We ran transition-state theory on r²SCAN+rVV10 on the reaction [C5H7O2]* + HfCp2Me2 → Me* + [C5H7O2]Hf(C5H5)2Me* (HfCp2Me2 = bis(cyclopentadienyl)dimethylhafnium) at a full inhibitor layer of acetylacetone (enol) (bound by Hacac + OH* → C5H7O2* + H2O; 3.3 per nm²), less one molecule per cell, on a-HfO<sub>2</sub> (6.7 OH/nm²) (supercell area 1.19 nm², p<sub>gas</sub> = 10 Pa) (remark: not checked against measurements; a product has no bond to the surface, and might desorb; an unconfirmed saddle; one patch of a glass that a learned potential made; the product can fall back, so it assumes a further step that takes 1 s; with estimated vibrations) and found that its log10 of the site-normalized net reaction rate in s⁻¹ at 150 °C, with competing channels neglected is -17.0, its log10 of the site-normalized net reaction rate in s⁻¹ at 250 °C, with competing channels neglected is -16.8 and its log10 of the site-normalized net reaction rate in s⁻¹ at 350 °C, with competing channels neglected is -16.6.
When the reaction MoOF4 → MoOF3* + F* on bare C54 TiSi<sub>2</sub>(001) surface (supercell area 1.57 nm², p<sub>gas</sub> = 10 Pa) is calculated with transition-state theory on rev-vdW-DF2//r²SCAN+rVV10 (remark: this method missed its lab check on sticking probabilities; a lower, reacted state exists; an upper limit; its electronic state is in doubt; no saddle was found; other bonds change too; the slab has a lower form), the log10 of the site-normalized net reaction rate in s⁻¹ at 150 °C, with competing channels neglected is 4.3, the log10 of the site-normalized net reaction rate in s⁻¹ at 250 °C, with competing channels neglected is 4.2, the log10 of the site-normalized net reaction rate in s⁻¹ at 350 °C, with competing channels neglected is 4.2 and the log10 of the site-normalized net reaction rate in s⁻¹ at 450 °C, with competing channels neglected is 4.2.
We ran transition-state theory on ωB97M-V//r²SCAN+rVV10 on the reaction O-H* + AlMe2(OiPr) → O-AlMe2* + iPrOH (AlMe2(OiPr) = isopropoxodimethylaluminium) at a full inhibitor layer of acetylacetone (enol) (bound by Hacac + OH* → C5H7O2* + H2O; 3.6 per nm²), less one molecule per cell, on a-Al<sub>2</sub>O<sub>3</sub> (7.2 OH/nm²) (supercell area 1.11 nm², p<sub>gas</sub> = 10 Pa) (remark: not checked against measurements; from a constrained structure, not a true saddle; one patch of a glass that a learned potential made; the slab has a lower form; with estimated vibrations) and found that its log10 of the site-normalized net reaction rate in s⁻¹ at 150 °C, with competing channels neglected is 4.4, its log10 of the site-normalized net reaction rate in s⁻¹ at 250 °C, with competing channels neglected is 4.3 and its log10 of the site-normalized net reaction rate in s⁻¹ at 350 °C, with competing channels neglected is 4.2.
We ran transition-state theory on HSE06-D3(BJ)//r²SCAN+rVV10 on the reaction O-H* + Ru(EtCp)2 → O-Ru(EtCp)* + EtCpH (Ru(EtCp)2 = bis(ethylcyclopentadienyl)ruthenium) at a full inhibitor layer of butylphosphonic acid (bound by BuPO3H2 + OH* → PC4H10O3* + H2O; 0.7 per nm²) on methylated a-SiO<sub>2</sub> slab modeling SiOCH, bearing 2.8 Si-CH<sub>3</sub> groups and 1.4 OH groups per nm² (supercell area 1.45 nm², p<sub>gas</sub> = 10 Pa) (remark: not checked against measurements; one patch of a glass that a learned potential made; the slab may have a lower form; with estimated vibrations) and found that its log10 of the site-normalized net reaction rate in s⁻¹ at 150 °C, with competing channels neglected is -24.0, its log10 of the site-normalized net reaction rate in s⁻¹ at 250 °C, with competing channels neglected is -18.9 and its log10 of the site-normalized net reaction rate in s⁻¹ at 350 °C, with competing channels neglected is -15.9.
We ran transition-state theory on rev-vdW-DF2//r²SCAN+rVV10 on the reaction O-H* + Mo(NMe2)4 → O-Mo(NMe2)3* + HNMe2 (with further changes of bonds; Mo(NMe2)4 = tetrakis(dimethylamido)molybdenum) on amorphous Ta2O5 with 4.7 OH per nm² (1.27 nm² cell, gas at 10 Pa) (remark: this method missed its lab check on sticking probabilities; a spin crossing wasn't calculated; one patch of a glass that a learned potential made; other bonds change too; the path was followed in a higher electronic state; the slab has a lower form; with estimated vibrations) and found that its log10 of the site-normalized net reaction rate in s⁻¹ at 150 °C, with competing channels neglected is 1.6, its log10 of the site-normalized net reaction rate in s⁻¹ at 250 °C, with competing channels neglected is 1.0, its log10 of the site-normalized net reaction rate in s⁻¹ at 350 °C, with competing channels neglected is 0.6 and its log10 of the site-normalized net reaction rate in s⁻¹ at 450 °C, with competing channels neglected is 0.4.
We ran transition-state theory on r²SCAN+rVV10 on the reaction Mo(CO)6 → Mo(CO)5* + CO at a full inhibitor layer of pivalic acid (bound by tBuCOOH + NH2* → C5H9O2* + NH3; 3.4 per nm²), less one molecule per cell, on amorphous Si3N4 with 4.3 NH2 and 4.3 NH per nm² (1.16 nm² cell, gas at 10 Pa) (remark: not checked against measurements; its edge-sharing tetrahedra may be unusually reactive; one patch of a glass that a learned potential made; the slab has a lower form; with estimated vibrations) and found that its log10 of the site-normalized net reaction rate in s⁻¹ at 150 °C, with competing channels neglected is -14.9, its log10 of the site-normalized net reaction rate in s⁻¹ at 250 °C, with competing channels neglected is -12.1 and its log10 of the site-normalized net reaction rate in s⁻¹ at 350 °C, with competing channels neglected is -10.2.
We ran transition-state theory on optB88-vdW//r²SCAN+rVV10 on the reaction Hf(OiPr)4 → Hf(OiPr)3* + OiPr* (Hf(OiPr)4 = tetraisopropoxohafnium) at a full inhibitor layer of butanethiol (bound by BuSH → C4H9S* + ½ H2; 6.1 per nm²) on bare Cu(111) (1.48 nm² cell, gas at 10 Pa) (remark: not checked against measurements; a structure isn't fully relaxed; a surface atom is drawn up, over an unknown barrier; from a constrained structure, not a true saddle; its electronic state is in doubt; the final products' energy is unknown; with estimated vibrations) and found that its log10 of the site-normalized net reaction rate in s⁻¹ at 150 °C, with competing channels neglected is -40.4, its log10 of the site-normalized net reaction rate in s⁻¹ at 250 °C, with competing channels neglected is -33.5 and its log10 of the site-normalized net reaction rate in s⁻¹ at 350 °C, with competing channels neglected is -28.8.
When the reaction MoOCl4 → MoOCl3* + Cl* at a full inhibitor layer of 3-hexyne (bound by hexyne → C6H9* + ½ H2; 3.3 per nm²) on clean molybdenum (110) surface (supercell area 1.54 nm², p<sub>gas</sub> = 10 Pa) is calculated with transition-state theory on optB88-vdW//r²SCAN+rVV10 (remark: not checked against measurements; a product has no bond to the surface, and might desorb; the adsorbed precursor is ionized, so this holds only at about one per cell; the product can fall back, so it assumes a further step that takes 1 s; with estimated vibrations), the log10 of the site-normalized net reaction rate in s⁻¹ at 250 °C, with competing channels neglected is 4.1, the log10 of the site-normalized net reaction rate in s⁻¹ at 400 °C, with competing channels neglected is 0.7 and the log10 of the site-normalized net reaction rate in s⁻¹ at 550 °C, with competing channels neglected is -1.9.